## SnTeSe (P2_1/m, no. 11)
rev-vdW-DF2 results
cell volume per atom: 30.1 Å3/atom

## DyZr3N2 (Amm2)
r²SCAN results
remark: 4f moments left out
net magnetic moment μ: 0.00 μ_B/atom

## BaGe2NbN5 (P6_3mc, no. 186)
r²SCAN results
ΔEf: -0.68 eV per atom

## Ba4Mn2TaSbO11F (I4mm), (112) surface
r²SCAN results
γ_surf: 0.94 J m⁻²

## PtSn2 (Pa-3, no. 205), nonmagnetic calculation
r2SCAN+rVV10 results
calculated electronic band gap: 0.00 eV

## CrGe2(112) slab (I4/mcm, no. 140)
r²SCAN results
γ_surf: 1.07 J m⁻²

## FeNi3Si2 (Pmc2_1, no. 26)
r²SCAN results
cell volume per atom: 10.8 Å3/atom

## Sr4S3 (P-3m1, no. 164)
r²SCAN results
cell volume per atom: 31.8 Å3/atom

## Li2Au5Al (Pbam)
r²SCAN results
net magnetic moment μ: 0.00 μ_B/atom

## Sr2VO4F (P21/c)
r²SCAN results
density ρ: 4.19 g/cm^3
ΔE vs. competing phases: 47 meV per atom
cohesive energy (E_coh): 5.87 eV per atom

## Sr2Zn2SnN4 (R-3m, no. 166)
r²SCAN results
shear modulus: 79 GPa
Young's modulus: 197 GPa

## ScAs3S6 (P1)
r2SCAN+rVV10 results
cell volume per atom: 24.8 Å3/atom

## SrRhAl (P3m1, no. 156)
r²SCAN results
remark: the magnetic order is undecided
net magnetic moment μ: 0.01 μ_B/atom

## Ti2O3 (C2/c, no. 15)
r2SCAN+U results
ΔEf: -3.14 eV per atom
expt.: Ti2O3 (R-3c): formation enthalpy -1535.5 kJ/mol, or -3.1829 eV/atom (298 K)

## MoMn4Ru3(0001) slab (P-6m2, no. 187)
r²SCAN results
γ_surf: 2.00 J m⁻²

## MgNi2CoO6 (R3, no. 146)
r2SCAN+U results
largest atom-resolved magnetic moment: 1.62 Bohr magnetons
saturation magnetization: 0.00 T
energy of the lowest non-ferromagnetic order relative to the ferromagnetic state: -22 meV per magnetic atom

## Ba3MoOSe4 (P-1, no. 2)
r²SCAN results
ΔEf: -1.99 eV per atom

## Y6O8(O2) (P21/c)
r²SCAN results
ΔEf: -3.58 eV per atom

## orthorhombic perovskite SrTcO3 (Pnma, no. 62)
r²SCAN results
density ρ: 6.27 g/cm^3
ΔE vs. competing phases: -61 meV per atom
cohesive energy (E_coh): 5.74 eV per atom

## HgInSbTe (R3m)
r2SCAN+rVV10 results
calculated electronic band gap: 0.00 eV

## PtSc2ZrO6 (Cmmm, no. 65)
r²SCAN results
net magnetic moment μ: 0.00 μ_B/atom

## Ti4As3(411) slab (I-43d, no. 220)
r²SCAN results
γ_surf: 1.43 J m⁻²

## B6C2F12 (R-3, no. 148)
G0W0@r2SCAN results
calculated minimum direct band gap (G0W0+SOC): 11.17 eV
calculated Eg,dir − Eg (G0W0+SOC): 0.06 eV

## Zr(HPO4)F2 (P-1)
HSE06 results
calculated electronic band gap: 6.90 eV

## K3DyF6 (P-62m)
r²SCAN results
density ρ: 2.67 g/cm^3
ΔE vs. competing phases: 155 meV per atom

## Tl2Sb2TeSeS2(100) slab (P-1, no. 2)
r2SCAN+rVV10 results
γ_surf: 0.18 J m⁻²

## AuScTe3 (P1, no. 1)
r2SCAN+rVV10 results
ΔE vs. competing phases: 41 meV per atom
cohesive energy (E_coh): 3.83 eV per atom
N(EF): 0.24 per eV per atom

## NaSrOsSiO6 (F-43m, no. 216)
HSE06 results
largest atom-resolved magnetic moment: 1.33 Bohr magnetons
saturation magnetization: 0.00 T
energy of the lowest non-ferromagnetic order relative to the ferromagnetic state: -101 meV per magnetic atom

## ThPH(10-12) slab (P6_3/mmc, no. 194)
LDA results
γ_surf: 1.56 J m⁻²

## Au2SbO3 (P2_1/c, no. 14)
r2SCAN+rVV10 results
cell volume per atom: 13.3 Å3/atom

## VOSe (P2_1/m, no. 11)
r2SCAN+rVV10 results
density ρ: 5.40 g/cm^3
ΔE vs. competing phases: 245 meV per atom
cohesive energy (E_coh): 5.04 eV per atom
N(EF): 0.32 per eV per atom

## Mg5CrAs4 (R3m)
r2SCAN+rVV10 results
net magnetic moment μ: 0.14 μ_B/atom